Calculated properties

Q: What does transition-state theory on r2SCAN-D4//PBE0-D3(BJ) give for the gas-phase reaction Ga(OMe)3 + H2O → Ga(OH)(OMe)2 + MeOH (remark: not checked against measurements; the saddle lies below the separated products; the reactants first form a complex; the barrier from the reactants' complex may be much higher; at the collision or kT/h limit)?
A: The base-10 logarithm of the per-molecule reaction rate in s⁻¹ at 200 °C and p(co-reactant) = 100 Pa is 7.0.

Task: estimate the transition-state theory on r2SCAN-D4//PBE0-D3(BJ) result for the gas-phase reaction Mo(OMe)6 + NH3 → Mo(NH2)(OMe)5 + MeOH (remark: not checked against measurements; the barrier from the reactants' complex may be much higher).
Answer: base-10 logarithm of the per-molecule reaction rate in s⁻¹ at 200 °C and p(co-reactant) = 100 Pa -7.6, base-10 logarithm of the per-molecule reaction rate in s⁻¹ at 300 °C and p(co-reactant) = 100 Pa -6.0 and base-10 logarithm of the per-molecule reaction rate in s⁻¹ at 400 °C and p(co-reactant) = 100 Pa -4.8

Task: estimate the transition-state theory on PBE0-D3(BJ) result for the gas-phase reaction Te(NEtMe)2 + NH3 → Te(NH2)(NEtMe) + HNEtMe (remark: not checked against measurements; the barrier from the reactants' complex may be much higher).
Answer: base-10 logarithm of the per-molecule reaction rate in s⁻¹ at 200 °C and p(co-reactant) = 100 Pa -4.8, base-10 logarithm of the per-molecule reaction rate in s⁻¹ at 300 °C and p(co-reactant) = 100 Pa -3.5 and base-10 logarithm of the per-molecule reaction rate in s⁻¹ at 400 °C and p(co-reactant) = 100 Pa -2.6

Q: What does transition-state theory on ωB97M-V//PBE0-D3(BJ) give for the gas-phase reaction Al(iPr)3 + H2O → Al(iPr)2(OH) + C3H8 (remark: not checked against measurements; the reactants first form a complex; the barrier from the reactants' complex may be much higher)?
A: The base-10 logarithm of the per-molecule reaction rate in s⁻¹ at 200 °C and p(co-reactant) = 100 Pa is 3.5, the base-10 logarithm of the per-molecule reaction rate in s⁻¹ at 300 °C and p(co-reactant) = 100 Pa is 3.2 and the base-10 logarithm of the per-molecule reaction rate in s⁻¹ at 400 °C and p(co-reactant) = 100 Pa is 3.0.

Task: estimate the transition-state theory on ωB97M-V//PBE0-D3(BJ) result for the gas-phase reaction Hf(OMe)4 + H2O → Hf(OH)(OMe)3 + MeOH (remark: not checked against measurements; the saddle lies below the separated products; the reactants first form a complex; the barrier from the reactants' complex may be much higher).
Answer: base-10 logarithm of the per-molecule reaction rate in s⁻¹ at 200 °C and p(co-reactant) = 100 Pa 3.8, base-10 logarithm of the per-molecule reaction rate in s⁻¹ at 300 °C and p(co-reactant) = 100 Pa 3.7 and base-10 logarithm of the per-molecule reaction rate in s⁻¹ at 400 °C and p(co-reactant) = 100 Pa 3.7

Q: What does transition-state theory on CCSD(T)//PBE0-D3(BJ) give for the gas-phase reaction WO2Cl2 + H2O → WO2Cl(OH) + HCl (remark: not checked against measurements; the barrier from the reactants' complex may be much higher)?
A: The base-10 logarithm of the per-molecule reaction rate in s⁻¹ at 200 °C and p(co-reactant) = 100 Pa is -2.3, the base-10 logarithm of the per-molecule reaction rate in s⁻¹ at 300 °C and p(co-reactant) = 100 Pa is -1.4 and the base-10 logarithm of the per-molecule reaction rate in s⁻¹ at 400 °C and p(co-reactant) = 100 Pa is -0.7.

Q: What does transition-state theory on CCSD(T)//PBE0-D3(BJ) give for the gas-phase reaction Rh(Me-amd)(cod) + NH3 → Rh(NH2)(cod) + HMe-amd (Me-amd: N,N'-dimethylacetamidinato, cod: 1,5-cyclooctadiene) (remark: not checked against measurements; the saddle lies below the separated products; the reactants first form a complex; the barrier from the reactants' complex may be much higher)?
A: The base-10 logarithm of the per-molecule reaction rate in s⁻¹ at 200 °C and p(co-reactant) = 100 Pa is -7.2, the base-10 logarithm of the per-molecule reaction rate in s⁻¹ at 300 °C and p(co-reactant) = 100 Pa is -4.3 and the base-10 logarithm of the per-molecule reaction rate in s⁻¹ at 400 °C and p(co-reactant) = 100 Pa is -2.3.

Task: estimate the transition-state theory on ωB97M(2)//PBE0-D3(BJ) result for the gas-phase reaction TiCp(NMe2)3 + NH3 → Ti(NH2)(NMe2)3 + CpH (remark: not checked against measurements; the barrier from the reactants' complex may be much higher).
Answer: base-10 logarithm of the per-molecule reaction rate in s⁻¹ at 200 °C and p(co-reactant) = 100 Pa -12.6, base-10 logarithm of the per-molecule reaction rate in s⁻¹ at 300 °C and p(co-reactant) = 100 Pa -9.9 and base-10 logarithm of the per-molecule reaction rate in s⁻¹ at 400 °C and p(co-reactant) = 100 Pa -8.0

Task: estimate the transition-state theory on r2SCAN-D4//PBE0-D3(BJ) result for the gas-phase reaction TiCp(OMe)3 + H2 → TiCpH(OMe)2 + MeOH (remark: not checked against measurements).
Answer: base-10 logarithm of the per-molecule reaction rate in s⁻¹ at 200 °C and p(co-reactant) = 100 Pa -12.0, base-10 logarithm of the per-molecule reaction rate in s⁻¹ at 300 °C and p(co-reactant) = 100 Pa -9.3 and base-10 logarithm of the per-molecule reaction rate in s⁻¹ at 400 °C and p(co-reactant) = 100 Pa -7.4

Task: estimate the transition-state theory on PBE0-D3(BJ) result for the gas-phase reaction TaH5 + H2O → TaH4(OH) + H2 (remark: not checked against measurements; the reactants first form a complex; the barrier from the reactants' complex may be much higher; at the collision or kT/h limit).
Answer: base-10 logarithm of the per-molecule reaction rate in s⁻¹ at 200 °C and p(co-reactant) = 100 Pa 7.0 and base-10 logarithm of the per-molecule reaction rate in s⁻¹ at 300 °C and p(co-reactant) = 100 Pa 6.9

Q: What does transition-state theory on ωB97M(2)//PBE0-D3(BJ) give for the gas-phase reaction Te(iPr)2 + NH3 → Te(iPr)(NH2) + C3H8 (remark: not checked against measurements; the barrier from the reactants' complex may be much higher)?
A: The base-10 logarithm of the per-molecule reaction rate in s⁻¹ at 200 °C and p(co-reactant) = 100 Pa is -25.5, the base-10 logarithm of the per-molecule reaction rate in s⁻¹ at 300 °C and p(co-reactant) = 100 Pa is -20.5 and the base-10 logarithm of the per-molecule reaction rate in s⁻¹ at 400 °C and p(co-reactant) = 100 Pa is -17.1.

Q: What does transition-state theory on ωB97M-V//PBE0-D3(BJ) give for the gas-phase reaction Sb(OEt)3 + HF → SbF(OEt)2 + EtOH (remark: not checked against measurements; the reactants first form a complex; the barrier from the reactants' complex may be much higher)?
A: The base-10 logarithm of the per-molecule reaction rate in s⁻¹ at 200 °C and p(co-reactant) = 100 Pa is 3.6, the base-10 logarithm of the per-molecule reaction rate in s⁻¹ at 300 °C and p(co-reactant) = 100 Pa is 3.3 and the base-10 logarithm of the per-molecule reaction rate in s⁻¹ at 400 °C and p(co-reactant) = 100 Pa is 3.1.

Task: estimate the transition-state theory on ωB97M(2)//PBE0-D3(BJ) result for the gas-phase reaction MoO2(iPr-amd)2 + NH3 → MoO2(NH2)(iPr-amd) + HiPr-amd (iPr-amd: N,N'-diisopropylacetamidinato) (remark: not checked against measurements; the saddle lies below the separated products; the barrier from the reactants' complex may be much higher).
Answer: base-10 logarithm of the per-molecule reaction rate in s⁻¹ at 200 °C and p(co-reactant) = 100 Pa -7.1, base-10 logarithm of the per-molecule reaction rate in s⁻¹ at 300 °C and p(co-reactant) = 100 Pa -5.6 and base-10 logarithm of the per-molecule reaction rate in s⁻¹ at 400 °C and p(co-reactant) = 100 Pa -4.5

Task: estimate the transition-state theory on ωB97M-V//PBE0-D3(BJ) result for the gas-phase reaction PdCp(allyl) + H2 → PdCpH + propene (remark: not checked against measurements; oxidative addition wasn't searched).
Answer: base-10 logarithm of the per-molecule reaction rate in s⁻¹ at 200 °C and p(co-reactant) = 100 Pa -10.4, base-10 logarithm of the per-molecule reaction rate in s⁻¹ at 300 °C and p(co-reactant) = 100 Pa -7.8 and base-10 logarithm of the per-molecule reaction rate in s⁻¹ at 400 °C and p(co-reactant) = 100 Pa -6.0

Q: What does transition-state theory on r2SCAN-D4//PBE0-D3(BJ) give for the gas-phase reaction In(iPr-amd)3 + H2O → In(OH)(iPr-amd)2 + HiPr-amd (iPr-amd: N,N'-diisopropylacetamidinato) (remark: not checked against measurements; the saddle lies below the separated products; the barrier from the reactants' complex may be much higher)?
A: The base-10 logarithm of the per-molecule reaction rate in s⁻¹ at 200 °C and p(co-reactant) = 100 Pa is 1.7, the base-10 logarithm of the per-molecule reaction rate in s⁻¹ at 300 °C and p(co-reactant) = 100 Pa is 1.7 and the base-10 logarithm of the per-molecule reaction rate in s⁻¹ at 400 °C and p(co-reactant) = 100 Pa is 1.7.

Task: estimate the transition-state theory on ωB97M-V//PBE0-D3(BJ) result for the gas-phase reaction WCl5 + HF → WFCl4 + HCl (remark: not checked against measurements; spin-orbit coupling is treated only roughly; the barrier from the reactants' complex may be much higher).
Answer: base-10 logarithm of the per-molecule reaction rate in s⁻¹ at 200 °C and p(co-reactant) = 100 Pa 1.6, base-10 logarithm of the per-molecule reaction rate in s⁻¹ at 300 °C and p(co-reactant) = 100 Pa 1.8 and base-10 logarithm of the per-molecule reaction rate in s⁻¹ at 400 °C and p(co-reactant) = 100 Pa 2.1

Task: estimate the transition-state theory on CCSD(T)//PBE0-D3(BJ) result for the gas-phase reaction TiCp2Me2 + HF → TiCpMe2F + CpH (remark: not checked against measurements; the barrier from the reactants' complex may be much higher).
Answer: base-10 logarithm of the per-molecule reaction rate in s⁻¹ at 200 °C and p(co-reactant) = 100 Pa -6.6, base-10 logarithm of the per-molecule reaction rate in s⁻¹ at 300 °C and p(co-reactant) = 100 Pa -4.9 and base-10 logarithm of the per-molecule reaction rate in s⁻¹ at 400 °C and p(co-reactant) = 100 Pa -3.6

Q: What does transition-state theory on PBE0-D3(BJ) give for the gas-phase reaction InMe2Cl + NH3 → InMeCl(NH2) + CH4 (remark: not checked against measurements; the barrier from the reactants' complex may be much higher)?
A: The base-10 logarithm of the per-molecule reaction rate in s⁻¹ at 200 °C and p(co-reactant) = 100 Pa is -6.0, the base-10 logarithm of the per-molecule reaction rate in s⁻¹ at 300 °C and p(co-reactant) = 100 Pa is -4.4 and the base-10 logarithm of the per-molecule reaction rate in s⁻¹ at 400 °C and p(co-reactant) = 100 Pa is -3.3.

Task: estimate the transition-state theory on ωB97M(2)//PBE0-D3(BJ) result for the gas-phase reaction BiEt3 + NH3 → BiEt2(NH2) + C2H6 (remark: not checked against measurements; the barrier from the reactants' complex may be much higher).
Answer: base-10 logarithm of the per-molecule reaction rate in s⁻¹ at 200 °C and p(co-reactant) = 100 Pa -18.4, base-10 logarithm of the per-molecule reaction rate in s⁻¹ at 300 °C and p(co-reactant) = 100 Pa -14.6 and base-10 logarithm of the per-molecule reaction rate in s⁻¹ at 400 °C and p(co-reactant) = 100 Pa -12.0

Q: What does transition-state theory on r2SCAN-D4//PBE0-D3(BJ) give for the gas-phase reaction Mn(EtCp)2 + NH3 → Mn(EtCp)(NH2) + EtCpH (remark: not checked against measurements; the functionals disagree widely; a ground state's spin is unsure; the products need a change of spin; the barrier from the reactants' complex may be much higher)?
A: The base-10 logarithm of the per-molecule reaction rate in s⁻¹ at 200 °C and p(co-reactant) = 100 Pa is -14.8, the base-10 logarithm of the per-molecule reaction rate in s⁻¹ at 300 °C and p(co-reactant) = 100 Pa is -11.8 and the base-10 logarithm of the per-molecule reaction rate in s⁻¹ at 400 °C and p(co-reactant) = 100 Pa is -9.6.

Task: estimate the transition-state theory on ωB97M-V//PBE0-D3(BJ) result for the gas-phase reaction Zr(OtBu)4 + H2O → Zr(OH)(OtBu)3 + tBuOH (remark: not checked against measurements; the saddle lies below the separated products; the reactants first form a complex; the barrier from the reactants' complex may be much higher).
Answer: base-10 logarithm of the per-molecule reaction rate in s⁻¹ at 200 °C and p(co-reactant) = 100 Pa 0.9, base-10 logarithm of the per-molecule reaction rate in s⁻¹ at 300 °C and p(co-reactant) = 100 Pa 0.7 and base-10 logarithm of the per-molecule reaction rate in s⁻¹ at 400 °C and p(co-reactant) = 100 Pa 0.6

Q: What does transition-state theory on CCSD(T)//PBE0-D3(BJ) give for the gas-phase reaction GeMe4 + H2O → GeMe3(OH) + CH4 (remark: not checked against measurements; the barrier from the reactants' complex may be much higher)?
A: The base-10 logarithm of the per-molecule reaction rate in s⁻¹ at 200 °C and p(co-reactant) = 100 Pa is -20.8, the base-10 logarithm of the per-molecule reaction rate in s⁻¹ at 300 °C and p(co-reactant) = 100 Pa is -16.5 and the base-10 logarithm of the per-molecule reaction rate in s⁻¹ at 400 °C and p(co-reactant) = 100 Pa is -13.6.

Task: estimate the transition-state theory on ωB97M-V//PBE0-D3(BJ) result for the gas-phase reaction ZrCl4 + NH3 → ZrCl3(NH2) + HCl (remark: not checked against measurements; the saddle lies below the separated products; the barrier from the reactants' complex may be much higher).
Answer: base-10 logarithm of the per-molecule reaction rate in s⁻¹ at 200 °C and p(co-reactant) = 100 Pa -4.7, base-10 logarithm of the per-molecule reaction rate in s⁻¹ at 300 °C and p(co-reactant) = 100 Pa -3.2 and base-10 logarithm of the per-molecule reaction rate in s⁻¹ at 400 °C and p(co-reactant) = 100 Pa -2.2

Task: estimate the transition-state theory on ωB97M(2)//PBE0-D3(BJ) result for the gas-phase reaction Te(NEt2)2 + NH3 → Te(NH2)(NEt2) + HNEt2 (remark: not checked against measurements; the barrier from the reactants' complex may be much higher).
Answer: base-10 logarithm of the per-molecule reaction rate in s⁻¹ at 200 °C and p(co-reactant) = 100 Pa -6.7, base-10 logarithm of the per-molecule reaction rate in s⁻¹ at 300 °C and p(co-reactant) = 100 Pa -5.1 and base-10 logarithm of the per-molecule reaction rate in s⁻¹ at 400 °C and p(co-reactant) = 100 Pa -4.0